TaVP2 in Pmm2 was studied in PBEsol, where its density of states within about 0.2 eV of the Fermi level equals 0.243 states/eV per atom.
Within PBE, trigonal CaCdZnSb2 in P3m1 (biaxial ε_∥ = -1%, (0001) plane) is found to have a density of states within about 0.2 eV of the Fermi level of 0.023 states/eV per atom, an energy relative to the unstrained cell of 1.464 meV/atom and a mean in-plane stress, positive in tension of -0.871 GPa.
monoclinic Pd3Co2NiSi3 in Pm (lattice parameters set to Pd3Pt2NiSi3 values) was studied in PBEsol, where its density of states within about 0.2 eV of the Fermi level equals 0.674 states/eV per atom, its spin polarisation near the Fermi level equals -38.33 % and its largest spin moment on one atom equals 0.933 μB.
Within PBE, orthorhombic FeNiB in Fmmm (-3% (010) biaxial strain, out-of-plane dimension fixed) is found to have a density of states within about 0.2 eV of the Fermi level of 0.831 states/eV per atom, a spin polarisation near the Fermi level of -7.80 %, a largest spin moment on one atom of 1.601 μB, an energy relative to the unstrained cell of 31.31 meV/atom and a mean in-plane stress, positive in tension of -19.22 GPa.
Within AM05, Mg2HgZnO4 in P4mm (remark: doubtful) is found to have a density of states within about 0.2 eV of the Fermi level of 0.039 states/eV per atom.
rhombohedral WHfCSi in R3m (lattice parameters set to WTiCSi values) was studied in r2SCAN, where its density of states within about 0.2 eV of the Fermi level equals 0.477 states/eV per atom and its mean Fermi velocity equals 4.270 10⁵ m/s.
Within r2SCAN, tetragonal YNi2Si2 in I4/mmm (uniaxial strain ε = +1.6% along [100]) is found to have a density of states within about 0.2 eV of the Fermi level of 0.567 states/eV per atom, an energy relative to the unstrained cell of 2.234 meV/atom and a uniaxial stress, positive in tension of 3.292 GPa.
hexagonal CeAuSn in P6_3mc (uniaxial strain ε = -1% along [0001]) was studied in PBEsol (remark: doubtful), where its density of states within about 0.2 eV of the Fermi level equals 2.020 states/eV per atom.
orthorhombic P in Cmce (biaxial ε_∥ = +1%, (010) plane) was studied in LDA, where its density of states within about 0.2 eV of the Fermi level equals 0.046 states/eV per atom, its energy relative to the unstrained cell equals 1.831 meV/atom and its mean in-plane stress, positive in tension equals 1.690 GPa.
Within r2SCAN, WTiO4 in Cmmm is found to have a density of states within about 0.2 eV of the Fermi level of 0.591 states/eV per atom.
orthorhombic WMo in Cmme (biaxial ε_∥ = -0.75%, (001) plane) was studied in PW91, where its density of states within about 0.2 eV of the Fermi level equals 0.557 states/eV per atom and its mean Fermi velocity equals 7.393 10⁵ m/s.
tetragonal TiNbN2 in P4/mmm was studied in PBE, where its density of states within about 0.2 eV of the Fermi level equals 0.478 states/eV per atom and its mean Fermi velocity equals 7.667 10⁵ m/s.